Formula & System & Functional & Remark & Result \\
\hline
adsorbate-free Ir(111) & band of the Ir-H stretch of IrH bonded to 9 Ir (one mode per cell) at the reacting site before the step C5H5* + H* → CpH (earlier: CpH dissociates at a bond to H), 1.0 nm² surface cell & DFT (PBEsol) & not checked against measurements & per-cell infrared absorption intensity for light polarized normal to the surface 1.4 km/mol \\
Ga-Zn-O in the amorphous phase (Ga:Zn at. ratio 1:5) & O atom (bonded to 1 Ga and 2 Zn; 2.93 Å from the defect) at an O vacancy (charge 0; the missing O was bonded to 1 Ga and 3 Zn; nearest metals Ga at 1.4 Å, Zn at 1.7 Å, Zn at 2.0 Å, Zn at 2.3 Å and Zn at 3.4 Å) & LAK on r2SCAN geometries & such values missed their lab check; a learned potential made the glass & oxygen-17 quadrupolar coupling C_Q 3.38 MHz \\